Calculated properties

Co6NiAgCu4 (space group Cm) by BLYP (remark: doubtful: it includes the strain energy of another functional's geometry) -> ΔE_mix vs. Amm2 Co3AgCu2 and Amm2 Co3NiCu2 12.72 meV atom⁻¹